| Compound | System | Method | Remark | ε(-1/-2) − E$_{VBM}$, In$_{0.5}$Ga$_{0.5}$As [eV] |
|---|---|---|---|---|
| an As dangling bond (backed by one As, one Ga and one In) with added F near the interface of Al2O3 on As-terminated In0.5Ga0.5As(001) | 1.3 Å into the In0.5Ga0.5As from interface 2, the lower As-terminated (001) face of In0.5Ga0.5As against Al2O3 | HISS | one site in one model; a lower structure may be missing; the passivant doesn't stay bonded at the defect; the defect moves or rebonds away from this site; the same calculation in HSE06 missed its lab check | 0.44 |